First-principles data

The reaction GeH3SiH3(g) → GeH2SiH3* + H* (dissociative adsorption) at neighbouring atoms of two dimers in one row (bare Si and bare Si) on clean Si(001)-2×1 (2.36 nm² cell) was studied in r²SCAN+rVV10, where its TS bond length of the new Ge-Si bond equals 3.10 Å, its TS bond length of the new H-Si bond equals 1.76 Å and its TS bond length of the scissile Ge-H bond equals 1.72 Å.